formula; symmetry; case; functional; calculated smallest direct gap [eV]
Mg3Zn2O5; I4/mmm; at 5 GPa; WC; 3.065